We ran HSEsol on Mg2SeTe (R3m) and found that its calculated smallest direct gap is 2.477 eV.
When YBa₂AsO₆ (Fm-3m) is calculated with evGW0@r2SCAN, the calculated smallest direct gap is 6.157 eV.
When BiInNa₂Cl₆ (R3) is calculated with r²SCAN, the calculated smallest direct gap is 3.413 eV.
We ran HSE on Cu2Ga2Te3S (C2) and found that its calculated smallest direct gap is 1.444 eV.